First-principles data

| Crystal | System | Method | Remark | Result |
|---|---|---|---|---|
| interstitial S in the W(100) subsurface | 1.2 S atoms/nm², most stable site 2.15 to 4.3 Å deep | r²SCAN+rVV10 on rescaled rev-vdW-DF2 geometries | the same calculation in rev-vdW-DF2 missed its lab check on pure metals; a host atom moved far off its site | E$_{abs}$ (S reference: H$_2$S(g) − H$_2$(g), exothermic if < 0) 3.12 eV; ΔE relative to on-surface S 6.30 eV |
| interstitial N in the subsurface of Al/Rh-terminated RhAl(110) | 1.3 N atoms/nm², most stable site up to 2.15 Å deep | RPBE on rescaled rev-vdW-DF2 geometries | the same calculation in rev-vdW-DF2 missed its lab check on pure metals | solution energy of nitrogen with respect to gaseous NH$_3$ less 3/2 H$_2$ (exothermic negative) 3.12 eV; ΔE relative to on-surface N 1.66 eV |
| subsurface interstitial B under the Si-terminated NiSi2(111) surface | 2.0 B atoms/nm², most stable site up to 2.58 Å deep | r²SCAN+rVV10 on rescaled rev-vdW-DF2 geometries | the same calculation in rev-vdW-DF2 missed its lab check on pure metals; a host atom moved far off its site; metastable, as a structure with a displaced host atom lies lower | solution energy of boron with respect to gaseous BH$_3$ less 3/2 H$_2$ (exothermic negative) 1.68 eV; ΔE relative to on-surface B 0.72 eV |
| interstitial Cl in the subsurface of Co/Si-terminated CoSi$_2$(110) | 1.2 Cl atoms/nm², most stable site up to 2.15 Å deep | BEEF-vdW on rescaled rev-vdW-DF2 geometries | the same calculation in rev-vdW-DF2 missed its lab check on pure metals; metastable, as a structure with a displaced host atom lies over 1 eV lower | absorption energy E$_{abs}$ of Cl referenced to HCl(g) − 1/2 H$_2$(g) (negative when exothermic) 5.52 eV; ΔE relative to on-surface Cl 6.47 eV |
| interstitial H in the subsurface of Si/Ti-terminated Ti$_5$Si$_3$(0001) | 2.1 H atoms/nm², most stable site 2.15 to 4.3 Å deep | BEEF-vdW on rescaled rev-vdW-DF2 geometries | the same calculation in rev-vdW-DF2 missed its lab check on pure metals | E$_{abs}$ = E(host + H) − E(host) − ½ E(H$_2$, gas) -0.41 eV; ΔE relative to on-surface H 0.79 eV |